DFT results

N vacancy near the interface of SiO2 on the polar faces of GaN, 5.9 Å into the GaN from interface 2, the N face, (000-1), of GaN against SiO2 | HSE06 (remark: one site in one model; this method missed its lab check) | E(+1/0) − EV, with EV of GaN 3.03 eV | E(0/-1) − EV, with EV of GaN 3.11 eV
N-vacancy defect near the interface between HfO2 and GaN(0001), 0.9 Å into the GaN from interface 2, the N face, (000-1), of GaN against HfO2, at a site bonded to 3 Ga + 1 Hf | HISS (remark: one site in one model; a metastable level in HSE06; the same calculation in HSE06 missed its lab check) | E(+1/0) − EV, with EV of GaN 3.35 eV | E(0/-1) − EV, with EV of GaN 3.09 eV | E(-2/-3) − EV, with EV of GaN 3.84 eV
interstitial H near the interface of Si3N4 with GaN of either polarity, 5.0 Å into the amorphous Si3N4 from interface 1, the Ga face, (0001), of GaN against Si3N4, bonded to 1 N at charge +1, bonded to 1 Si at charge -1 | HISS (remark: one site in one model; its depth differs with its charge; the same calculation in HSE06 missed its lab check) | E(+1/-1) − EV, with EV of GaN 3.51 eV
N vacancy with added H and F near the interface of Al2O3 on GaN(0001), 1.5 Å into the GaN from interface 1, the Ga face, (0001), of GaN against Al2O3 | HSE06 (remark: one site in one model; a metastable level; its depth differs with its charge; this method missed its lab check) | E(+3/+2) − EV, with EV of GaN 2.42 eV | E(+2/+1) − EV, with EV of GaN 1.31 eV
a Ga vacancy near the interface of Al2SiO5 on GaN(0001), 6.1 Å into the GaN from interface 1, the Ga face, (0001), of GaN against Al2SiO5, at a site bonded to 4 N | HSE06 (remark: one site in one model; the defect moves or rebonds away from this site; this method missed its lab check) | E(+2/0) − EV, with EV of GaN 1.22 eV | trap level (+2/0) below EC of GaN 1.99 eV | (+2/0) charge transition level above the VBM of amorphous Al2SiO5 2.00 eV | E_CBM(a-Al2SiO5) − ε(+2/0) 3.71 eV
a Ga vacancy near the interface of pseudomorphic Al0.5Ga0.5N on GaN(0001), 6.2 Å into the GaN from interface 1, the Ga face, (0001), of GaN against Al0.5Ga0.5N, at a site bonded to 4 N | TASK (remark: one site in one model; the same calculation in HSE06 missed its lab check) | E(0/-1) − EV, with EV of GaN 0.86 eV | E(-1/-2) − EV, with EV of GaN 1.31 eV | E(-2/-3) − EV, with EV of GaN 1.74 eV
vacant Ga site near the interface of pseudomorphic Al0.25Ga0.75N on GaN(0001), 3.6 Å into the GaN from interface 1, the Ga face, (0001), of GaN against Al0.25Ga0.75N, at a site bonded to 4 N | HSE06 (remark: one site in one model; this method missed its lab check) | E(0/-1) − EV, with EV of GaN 1.39 eV | trap level (0/-1) below EC of GaN 1.82 eV | E(0/-1) − EV, with EV of Al0.25Ga0.75N 1.64 eV | trap level (0/-1) below EC of Al0.25Ga0.75N 2.08 eV | E(-1/-2) − EV, with EV of GaN 1.81 eV | trap level (-1/-2) below EC of GaN 1.40 eV